At the DFT-HSE06 level, a nearest-neighbor O(N)–V(Ga) pair in α-gallium(III) nitride (charge +1, spin 3/2, about Cs symmetry, nucleus: Ga with 4 N at 1.93 to 1.95 Å, 1.94 Å from the atom with the most spin, mean of 2 alike) (remark: a state with opposed spins is lower; the ground state is unsure; the isotropic part lacks core polarization) shows a gallium-69 hyperfine parameter along the principal axis of weakest coupling of -33.3 MHz, an intermediate-magnitude principal value of the ⁶⁹Ga hyperfine tensor of -33.9 MHz and a ⁶⁹Ga principal hyperfine coupling constant (largest in magnitude) of -34.6 MHz.
According to DFT-HSE06, F(i) in InGaZnO4 (indium gallium zinc oxide) (No. 10) (Ga and Zn ordered in rows, charge 0, spin 1/2, about Cs symmetry, nucleus: Ga with 4 O at 1.81 to 1.86 Å, 1.81 Å from the atom with the most spin) (remark: the isotropic part lacks core polarization) has a gallium-69 hyperfine parameter along the principal axis of weakest coupling of -75.9 MHz, an intermediate-magnitude principal value of the ⁶⁹Ga hyperfine tensor of -79.9 MHz and a ⁶⁹Ga principal hyperfine coupling constant (largest in magnitude) of -80.8 MHz.